Task: estimate the vdW-DF-cx result for D019 Ti3In (space group P63/mmc).
Answer: density of states within about 0.4 eV of the Fermi energy 1.251 states/eV per atom

Q: What does HSE06 give for RbCsH2Br4 (space group I422)?
A: The compression modulus is 10 GPa.

Q: What does r2SCAN give for an As_Se center (site 3 of 3) in wurtzite-stannite CdCu2GeSe4 (1 in 16)?
A: The unit-cell edge length a is 8.097 Å, the cell length b is 6.874 Å, the unit-cell edge length c is 6.632 Å, the mean dopant–neighbour distance over the 4 closest atoms is 2.410 Å and the ΔV_atom/V_atom is -0.154 %.

Task: estimate the r2SCAN result for Mo substituting for Hf (next to 6 N) in Hf2Nb2CN3 (space group P4/mmm) (1 in 8).
Answer: unit-cell edge length a 4.456 Å, unit-cell edge length c 4.530 Å, mean dopant–neighbour distance over the 6 closest atoms 2.254 Å and ΔV_atom/V_atom -0.641 %

Task: estimate the HSE06 result for ZnCdMg2Se4 (space group P3m1).
Answer: computed maximum gap around the Fermi energy 2.295 eV and computed occupied-unoccupied gap 2.295 eV

Task: estimate the HSE06 result for a neutral Mg_La center in Rh4LaMg (space group F-43m) (24-atom cell).
Answer: density of states within about 0.4 eV of the Fermi energy 0.583 states/eV per atom

Task: estimate the r2SCAN result for a (11-20)-oriented surface of Ga2Zn2MgBa (space group P-3m1) (6.6 Å film).
Answer: γ_surf 0.8 J m-2

Task: estimate the HSE06 result for the (110) surface of Y5Ir4In (space group P4/mmm) (7.1 Å film).
Answer: electron work function 3.6 eV

Task: estimate the HSE06 result for a (100)-oriented surface of AgBa2SbO6 (space group I4/m) (11.2 Å film).
Answer: γ_surf 0.9 J m-2

Task: estimate the r²SCAN+D3(BJ)-ATM+SOC result for the (100) surface of BaAg2InSe4 (space group I-42m) (7.2 Å film) (remark: doubtful: it includes the strain energy of another functional's geometry).
Answer: γ_surf 0.5 J m-2

Q: What does r²SCAN+D3(BJ) give for a two-dimensional crystal of GeSeTe (space group Pmm2) (5 layers) (remark: doubtful)?
A: The electron work function is 4.6 eV.

Q: What does r²SCAN+rVV10 give for a neutral Pb_S center (site 3 of 3) in Pb7S3SeTe3 (space group Cm) (42-atom cell, from the pure elements) (remark: doubtful: it includes the strain energy of another functional's geometry)?
A: The ΔEf is 3.0 eV.